According to HISS, CaTl2Bi2 in P63/mmc has a theoretical VBM–CBM gap of 0.00 eV.